Computed values

Calculations on the (112̄0) facet of rhombohedral ordered Mg₀.₂₅Cd₀.₅Hg₀.₂₅Te [R3m, No. 160] (film 11.5 angstroms in thickness) with HISS (remark: doubtful: it includes the strain energy of another functional's geometry) yield a γ_surf of 0.3 J/m2.